formula & case & theory & remark & result \\
\hline
short-circuited NbN(111)/Al0.75Y0.25N(0001)/NbN(111) capacitor with a wurtzite film and Nb-terminated electrodes & 8 cation planes thick, ordered alloy with zigzag chains of the rarer cation, rock-salt NbN strained to fit the film, abrupt single-domain model, at the interface that the polarization points toward & r²SCAN+rVV10 & not checked against measurements; the electrode is strained by up to 7.4%; an electrode reconstructed & areal density of contacts from the film's Al to the electrode's N 2.7 per nm²; shortest length of contacts from the film's Al to the electrode's N 1.86 Å; mean length of contacts from the film's Al to the electrode's N 1.86 Å; areal density of contacts from the film's N to the electrode's Nb 2.7 per nm²; shortest length of contacts from the film's N to the electrode's Nb 2.43 Å; mean length of contacts from the film's N to the electrode's Nb 2.43 Å \\
short-circuited ZrN(111)/Al0.67Sc0.33N(0001)/ZrN(111) capacitor with a wurtzite film and N-terminated electrodes & 8 cation planes thick, ordered alloy with zigzag chains of the rarer cation, rock-salt ZrN strained to fit the film, abrupt single-domain model, at the interface that the polarization points toward & r²SCAN+rVV10 & not checked against measurements; an electrode reconstructed & areal density of contacts from the film's Al to the electrode's N 7.2 per nm²; shortest length of contacts from the film's Al to the electrode's N 1.92 Å; mean length of contacts from the film's Al to the electrode's N 1.92 Å; areal density of contacts from the film's Sc to the electrode's N 3.6 per nm²; shortest length of contacts from the film's Sc to the electrode's N 2.13 Å; mean length of contacts from the film's Sc to the electrode's N 2.13 Å \\
a shorted capacitor of wurtzite Al0.67Sc0.33N (0001) between TiN(001) electrodes & 8 cation planes thick, ordered alloy with zigzag chains of the rarer cation, rock-salt TiN strained to fit the film, abrupt single-domain model, at the interface that the polarization points toward & r²SCAN+rVV10 & not checked against measurements; the electrode is strained by up to 5.6% & areal density of contacts from the film's Al to the electrode's N 4.8 per nm²; shortest length of contacts from the film's Al to the electrode's N 1.96 Å; mean length of contacts from the film's Al to the electrode's N 1.99 Å; areal density of contacts from the film's Sc to the electrode's N 3.6 per nm²; shortest length of contacts from the film's Sc to the electrode's N 2.17 Å; mean length of contacts from the film's Sc to the electrode's N 2.32 Å \\